We ran GFN1-xTB (tight binding) on Sb substituting for Si (site 5 of 10) in Si5C in Cm (3.33% Sb) and found that its density of states within about 0.4 eV of the Fermi level is 0.214 states/eV per atom.

We ran r²SCAN on Fe_Ni (site 2 of 3) in intermetallic CaHf2Ni9 in C2/m, No. 12 (1 in 27) and found that its density of states within about 0.4 eV of the Fermi level is 0.802 states/eV per atom, its spin polarisation near the Fermi level is -26.75 %, its net spin moment of the cell is 6.861 μB and its largest spin moment on one atom is 3.196 μB.